First-principles data

formula  symmetry  functional  lowest optical phonon at the zone centre (negative if imaginary) [cm⁻¹]
W₂Fe₃As  P6₃/mmc  PET-OMat-S (machine-learned potential)  72.84
AgZn₂AlSe₄  Pm  PET-OMat-S (machine-learned potential)  22.09
MoRu5Si4  P4/mmm  r2SCAN meta-GGA  53.59
RbNbP₂O₈  C2/m  PET-OMAD-S (machine-learned potential)  38.33